At the r2SCAN+rVV10 level, the removal of one surface atom as SiF2(g) on Cl-capped Si(100)-(2×1) dimer surface, one Cl per dimer atom, after F substitution of 3.4 Cl per square nanometre (1.18 nm² cell) (remark: not checked against measurements; an upper bound) shows a removal energy of the most easily removed site found, with surface species providing any ligands of 5.29 eV.
According to rev-vdW-DF2//r2SCAN+rVV10, the removal of one surface atom as SiF4(g) on Si0.5Ge0.5(100)-(2×1), one H per dimer atom, with 6.5 H per nm² then replaced by F (1.23 nm² cell) (remark: not checked against measurements; a rebuilt layer, which a real surface needn't reach; an upper bound; one random arrangement of the alloy) has a removal energy of the most easily removed site found, with surface species providing any ligands of 1.32 eV.